compound  symmetry  case  method  result
Mg1 Sr2 Zn1  P4/mmm, #123  sheared by +2.25% between the [100] and [001] axes  SCAN  average DOS within approximately ±0.2 eV of the Fermi level 0.749 states/eV per atom; Fermi velocity averaged over the Fermi surface 4.438 10⁵ m/s; strain energy per atom 1.487 meV/atom; shear stress τ 0.605 GPa
B1 Ni1 Rh2 Sc1  P4/mmm, #123  -3% biaxial strain parallel to (110)  TM  average DOS within approximately ±0.2 eV of the Fermi level 0.062 states/eV per atom; direction-averaged in-plane stress σip (positive for tension) -11.35 GPa
Cu1 In1 Ti1 Zn1  Pmmm, #47  -  MS-B86bl  average DOS within approximately ±0.2 eV of the Fermi level 0.773 states/eV per atom; Fermi velocity averaged over the Fermi surface 3.489 10⁵ m/s
Ba2 Cu1 Ir1  R3m, #160  under biaxial strain of +1.5% in the (0001) plane, other dimensions fixed  HSE  average DOS within approximately ±0.2 eV of the Fermi level 0.349 states/eV per atom; strain energy per atom 4.535 meV/atom; direction-averaged in-plane stress σip (positive for tension) 1.311 GPa